r2SCAN+rVV10 run on CdRaSbF (P4/nmm, No. 129), neutral cadmium on the antimony site, 32-atom supercell, elemental reference states (remark: doubtful) finished: formation energy E_f = 1.87 eV
r2SCAN meta-GGA run on TiNb3 (Fm-3m), Sc substituting for Ti, 1 in 8 finished: lattice parameter a = 6.591 Å, mean distance between the dopant and its 8 nearest neighbours = 2.921 Å, relative change in volume per atom = 0.898 %
HSE06+D3(BJ) run on TaHf3S2Se6 (P2/m, No. 10), free-standing 2D crystal, 2-layer (remark: doubtful) finished: electronic DOS in a window of about ±0.2 eV centered on the Fermi energy = 0.257 states/eV per atom
HSE06 hybrid DFT run on ordered Sn0.25Ge0.25Si0.5O2 (P-4, No. 81) finished: lattice parameter a = 5.137 Å, lattice constant c = 7.728 Å
v2-sregTM run on Cr8Mo (I4/mmm, No. 139), (101) surface, t_film = 5.4 Å finished: electronic DOS in a window of about ±0.2 eV centered on the Fermi energy = 1.360 states/eV per atom
HSE06 hybrid DFT run on V3P (I-4, No. 82), neutral interstitial carbon atom, simulation box of 32 atoms finished: electronic DOS in a window of about ±0.4 eV centered on the Fermi energy = 0.498 states/eV per atom
r2SCAN meta-GGA run on Sc2Hf2Zr (R-3m), (10-11) surface, 8.2 Å film finished: calculated band gap E_g = 0.00 eV
r2SCAN+rVV10 run on NiRb2Br4Cl2 (I4/mmm, No. 139), (101) surface, t_film = 5.8 Å finished: E_surf = 0.18 J m⁻²
SevenNet-l3i5 (machine-learned potential) run on Ni5Pd7Co2 (P3m1, No. 156) finished: K_0 = 176 GPa
r2SCAN+rVV10 run on AlCuTi (I4mm, No. 107), gold substituting for copper, sublattice concentration 1/9 finished: energy of substitution = -0.38 eV
DFT (PBEsol) run on WSb2S (C2/m, No. 12) finished: electronic DOS in a window of about ±0.2 eV centered on the Fermi energy = 0.157 states/eV per atom, G_Hill = 31.04 GPa, VRH Young's modulus = 78.87 GPa, Poisson's ratio ν_H in the Hill approximation = 0.270, speed of sound (longitudinal, polycrystalline) = 3.470 km/s, transverse acoustic velocity v_T in polycrystalline form = 1.947 km/s
HISS run on Sn2Pd5 (C2/c, No. 15), bismuth substituting for tin, sublattice concentration 1/8 finished: electronic DOS in a window of about ±0.4 eV centered on the Fermi energy = 0.261 states/eV per atom